First-principles data

Crystal & Symmetry & Case & Method & Remark & Result & experimental value \\
\hline
Ni$_3$Cd$_3$S$_4$ & Pm & - & DFT-PBEsol & - & volume per atom 19.2 A^3/atom & - \\
ScAlO$_3$ & R3c & - & DFT-HSE06 & - & calculated min. direct gap 6.962 eV & - \\
KMnSe2O8 & P-1 & - & PBE+U & - & largest single-site spin moment (m$_{max}$) 3.890 μ_B & - \\
Ba3ZrTi2O9 & Cmm2 & -0.8% biaxial strain in the (100) plane & DFT-r2SCAN & - & electron effective mass 0.68 mₑ & - \\
Co$_2$RuO$_4$ & Imma & under uniaxial strain of +2% in the [010] direction & CHGNet 0.3.0 (machine-learned potential) & - & elastic strain energy 1.253 meV per atom; uniaxial stress σ (positive in tension) 1.980 GPa & - \\
ordered Mg$_{0.75}$Zn$_{0.25}$Se & R$\bar{3}$m & - & PET-OMat-S (machine-learned potential) & - & lowest q = 0 optical phonon frequency ν$_{opt}$ (minus sign if imaginary) 37.32 cm^-1 & - \\
SrSc$_2$TiO$_6$ & P4/mmm & using the SrAl$_2$TiO$_6$ cell parameters & DFT-r2SCAN & - & mean nearest-neighbor separation 1.969 angstrom; mean Sc-site bond distance (CN = 6) 1.858 angstrom & - \\
SnC & R-3m & - & WC & - & calculated band gap 0.00 eV & - \\
ordered Zr$_{0.2}$Ti$_{0.8}$N & R$\bar{3}$m & - & GFN1-xTB (tight binding) & - & c$_{44}$ 115.0 GPa & - \\
BaMnPAs & I4/mmm & (110) biaxial strain, ε$_∥$ = +1.6%, ε$_⊥$ = 0 & DFT-PBEsol & - & largest single-site spin moment (m$_{max}$) 2.943 μ_B; ⟨σ$_∥$⟩ (tension positive) 2.224 GPa & - \\
V$_6$BiSb & P$\bar{6}$m2 & (11$\bar{2}$0) in-plane biaxial strain of +3% & DFT-PBEsol & - & average DOS within approximately ±0.2 eV of the Fermi level 0.827 states/eV per atom & - \\
LaMn$_5$Co$_2$O$_{12}$ & C2/m & - & PBE+U & - & formation energy from the elements -2.08 eV per atom & - \\
Na$_2$AgF$_4$ & Cmmm & - & SevenNet-0 (machine-learned potential) & - & formation energy from the elements -1.99 eV per atom & - \\
ordered Mg$_{0.5}$Zn$_{0.5}$O & Pmm2 & Pmm2 site ordering & DFT-r2SCAN & - & volume per atom 11.8 A^3/atom & - \\
CuPt-ordered Ga$_{0.5}$Al$_{0.5}$As & R3m & - & r2SCAN+D4 & - & transverse wave speed c$_T$ in a polycrystalline solid 3.204 km/s; θ$_D$ from elastic constants 374.6 K & - \\
Pb2HfTiO6 & P4/mmm & - & r2SCAN+rVV10 & - & hole effective mass (harmonic mean over directions) 0.453 mₑ & - \\
RuNiSi$_4$ & C2/m & - & PET-OMat-S (machine-learned potential) & - & formation energy from the elements -0.38 eV per atom & - \\
Y2O3 & P42/nnm & - & SCAN & doubtful: it includes the strain energy of another functional's geometry & formation energy from the elements -3.48 eV per atom & Y2O3 (C-type, Ia-3): formation enthalpy -1905 kJ/mol \\
MgZn3O4 & Pmm2 & +1.5% biaxial strain in the (001) plane, other dimensions held & BLYP+D3 & doubtful & hole effective mass (harmonic mean over directions) 0.619 mₑ & - \\
Cs2Pb2Cl3Br3 & P-4m2 & - & PET-MAD-S 1.6 (machine-learned potential) & - & volume per atom 39.3 A^3/atom & - \\
CsSnI$_3$ & P4/mbm & - & DFT-PBEsol & doubtful: it includes the strain energy of another functional's geometry & formation energy from the elements -1.13 eV per atom & - \\
Zr$_3$Si$_5$C$_4$Ge$_4$ & Pm & - & PET-OMAD-S (machine-learned potential) & - & G$_{VRH}$ 48.93 GPa; VRH Young's modulus 129.4 GPa & - \\
NbWS$_3$Se & P3m1 & (0001) in-plane biaxial strain of -2% & PBE+D3(BJ) & - & ε$_{zz}$ (z normal to the (0001) plane) 0.681 % & - \\
Pb$_3$HfTi$_2$O$_9$ & P$\bar{3}$m1 & - & MACE-MPA-0 (machine-learned potential) & - & formation energy from the elements -2.53 eV per atom & - \\